First-principles data

triclinic AsTeS$_2$ (space group P1, No. 1) | r2SCAN | electronic dielectric constant: 6.13